DFT results

According to r²SCAN, Sr2MgIn8 (P4/mmm) has an absorption of a small sphere in water (400 to 700 nm) of 12 μm²/μm³ and an absorption of a small sphere in water (700 to 1350 nm) of 2.2 μm²/μm³.